| crystal | symmetry | case | theory | remark | result | measured |
|---|---|---|---|---|---|---|
| C15 NpNi2 | - | - | HSE06 hybrid DFT | - | magnetic moment 1.34 μ_B/atom | saturation moment per atom 0.367 μB (Laves phase, polycrystal, 5 K, extrapolated to saturation) |
| CuCo5Ge3 | P63/mcm, no. 193 | - | r2SCAN meta-GGA | - | DOS near EF (about ±0.4 eV) 0.629 states/eV per atom; spin polarisation of the electronic states near the Fermi level -28.74 %; maximum spin magnetic moment on a single atom 1.374 μB | - |
| Zr3WN6 | Cmc21, no. 36 | - | DFT (PBEsol) | - | calculated Eg^dir 1.793 eV | - |
| MgInAsSe | R3m, no. 160 | - | DFT (PBEsol) | without LO-TO splitting | highest optical phonon frequency at Γ 280 cm-1 | - |
| PbSnMgSe3 | P21/m | - | r2SCAN meta-GGA | - | hole effective mass (harmonic mean over directions) 0.405 mₑ | - |
| KLaIn2Cl6 | R3, no. 146 | - | DFT (PBEsol) | without LO-TO splitting | highest optical phonon frequency at Γ 243 cm-1 | - |
| Zr5In2Sn | I4/mmm, no. 139 | - | vdW-DF-cx | doubtful: it includes the strain energy of another functional's geometry | formation energy from the elements -0.39 eV/atom | - |
| Ba5B3O9F | Cm | - | SevenNet-l3i5+D3(BJ) (machine-learned potential) | - | formation energy from the elements -2.95 eV/atom | - |
| BaCu2O2 | I41/amd, no. 141 | +1% uniaxial strain along [001] | HSE06 hybrid DFT | - | average strain perpendicular to the loading direction -0.410 % | - |
| CoNiW2P4 | P-3m1, no. 164 | +4.5% shear strain between [0001] and [1-100] | r²SCAN+rVV10 | - | DOS near EF (about ±0.2 eV) 0.308 states/eV per atom | - |
| Ni4In | Imma, no. 74 | - | DFT-LDA | doubtful: it includes the strain energy of another functional's geometry | formation energy from the elements -0.03 eV/atom | - |
| C8H24Ga2N2 | P21/c, no. 14 | - | HSE06+D3 | - | calculated band gap 6.23 eV | - |
| V2Ir | I4/mmm, no. 139 | - | DFT (PBEsol) | - | formation energy from the elements -0.36 eV/atom | - |
| CrCo6Sn | P4/mmm, no. 123 | - | PET-OMat-S (machine-learned potential) | - | modulus of rigidity (Hill average) 104.1 GPa; modulus of elasticity (Hill average) 256.0 GPa; second-order elastic constant C11 248.7 GPa; second-order elastic constant C12 119.8 GPa; second-order elastic constant C13 107.9 GPa; second-order elastic constant C33 251.4 GPa | - |
| Mg8Cu5AuGe2 | C2/m | at 2 GPa | DFT (PBEsol) | - | DOS near EF (about ±0.4 eV) 0.280 states/eV per atom | - |
| BaMn4InO7 | F-43m, no. 216 | - | DFT (PBEsol) | - | mean atomic volume 13.4 Å³/atom | - |
| Li4Zn5 | I4/mmm | - | r2SCAN meta-GGA | - | formation energy from the elements -0.16 eV/atom | - |
| ScNi2TaO6 | R3, no. 146 | - | CHGNet 0.3.0 (machine-learned potential) | - | mean atomic volume 11.1 Å³/atom | - |
| Ni7Ge2Si2 | P3m1, no. 156 | at 6 GPa | WC | - | DOS near EF (about ±0.4 eV) 0.504 states/eV per atom | - |
| MgLu3Rh3Zn2 | Amm2, no. 38 | - | DFT (PBEsol) | - | DOS near EF (about ±0.2 eV) 0.504 states/eV per atom | - |
| Pd5Cu3 | P4/mmm, no. 123 | - | optB88-vdW | - | mean atomic volume 14.3 Å³/atom | - |
| MnPd3Cu4 | Immm, no. 71 | - | r2SCAN meta-GGA | - | magnetic moment 0.57 μ_B/atom | - |
| V2CTe | P63/mmc, no. 194 | - | PBEsol+DMFT | - | calculated band gap 0.00 eV | - |
| TaMn2Ga | P4/mmm, no. 123 | - | DFT-LDA | - | mean atomic volume 12.7 Å³/atom | - |
| oxygen | I4/mmm, no. 139 | - | r²SCAN+D3(BJ) | - | length of lattice vector a 2.350 Å; c-axis length 7.584 Å; calculated density 2.538 g/cm^3; avg. NN distance rNN 1.202 Å | O2 (solid, Pm-3n): density 1.359 g/cm³ (54.36 K, solid at melting point) |
| GaAl3SbAs3 | P3m1, no. 156 | +2.4% biaxial strain in the (0001) plane | HSE06 hybrid DFT | - | mean atomic volume 25.4 Å³/atom | - |
| K2NiF4-type dibarium stannate | - | +1.5% shear strain between [110] and [001] | DSH | - | calculated band gap 5.64 eV | - |
| C6H2B2Cl2Se4 | P-1, no. 2 | at 2 GPa | r²SCAN+D3(BJ) | doubtful | hole effective mass (harmonic mean over directions) 1.970 mₑ | - |
| Ti6SiC2 | P-6, no. 174 | - | MS-B86bl | - | calculated band gap 0.00 eV | - |
| Nb3Ru4Cu | I4/mmm, no. 139 | - | PET-OMat-S (machine-learned potential) | - | softest optical mode frequency at q = 0 (negative if unstable) 75.25 cm-1 | - |
| Pd3Al | Fm-3m, no. 225 | - | PBEsol+DMFT | - | largest screened d-shell local moment in the paramagnetic phase 0.013 μB; largest instantaneous d-shell magnetic moment 0.678 μB; mass enhancement factor 1.031 | - |
| MgCrO3 | Cmcm, no. 63 | - | DFT (PBEsol) | - | mean atomic volume 13.7 Å³/atom | - |